Computed values

LAK ΔSCF on r²SCAN geometries run on monoclinic HfO2(001) between Ti3AlC(001) electrodes, Ti atom (bonded to 3 O at 2.17 to 2.39 Å, 2 Al at 2.59 to 3.01 Å and 1 Ti at 3.33 Å; 3.2 Å from the defect's centre; 1.0 Å outside the electrode's outer plane) at F on C's site (2.1 Å into the electrode from the electrode's outer plane) in a stack (remark: atoms' shifts narrowly missed their lab check; one small model of the interface; includes a wider rearrangement of the stack; the stack's own moments are left out) finished: core-level Ti 2p binding-energy shift (relative to the same atom without the defect) = 0.00 eV
PBEsol ΔSCF on r²SCAN geometries run on rutile TiO2 [P42/mnm], vanadium (V, which isn't a vacancy) on Ti's site, charge +1, atom: Ti with 6 O at 1.88 to 2.13 Å, 3.5 Å from the defect (remark: such values missed their lab check, which had only other elements) finished: core-level Ti 2p binding-energy shift (relative to the perfect crystal) = -0.07 eV